We ran TASK on O on C's site with added H near the interface of nitrided SiO2 on the polar faces of 4H-SiC (6.8 Å into the 4H-SiC from interface 1, the Si face, (0001), of 4H-SiC against nitrided SiO2) (remark: one site in one model; a metastable level in HSE06; the passivant doesn't stay bonded at the defect; the same calculation in HSE06 missed its lab check) and found that its E_t − E_v (+3/+2), 4H-SiC is 1.36 eV.